DFT results

With r2SCAN meta-GGA, we obtain for an O atom (bonded to 1 In and 2 Zn; 3.30 Å from the defect) at interstitial H (charge -1; as H on metal; nearest metals In at 1.9 Å, Zn at 1.9 Å, In at 2.3 Å, Ga at 3.1 Å and In at 3.3 Å) in low-density non-crystalline InGaZnO4 (mass density 4.75 g/cm³) (remark: not checked against measurements; a learned potential made the glass; usually not the lowest form at this charge; includes a lasting rearrangement of the glass; without the cell's charged background, about 0.2 eV higher per unit of positive charge; with the core hole its sign may differ) an initial-state contribution to the O 1s binding energy shift from the average over O atoms in the defect-free film of -0.55 eV and an O 1s binding energy shift in the initial-state approximation, relative to the same atom without the defect of -0.24 eV.